## hydroxylated α-cristobalite SiO₂(101) (single silanols, 4.9 OH/nm²), C atom (in C10H25HfN2O; bonded to 3 H and N; C-N 1.44 Å) of the adsorbed product of the step O-Hf(NEtMe)3* + tBuOH → O-Hf(NEtMe)2(OtBu)* + HNEtMe (earlier: Hf(NEtMe)4 binds at O-H and loses NEtMe as HNEtMe), adsorbed at an areal density of 0.61/nm²
r2SCAN+rVV10 results
remark: the product may have lower forms
shortest bond length C-H: 1.09 Å
longest bond length C-H: 1.10 Å
height above the adsorbate-free surface's top heavy atom: 3.9 Å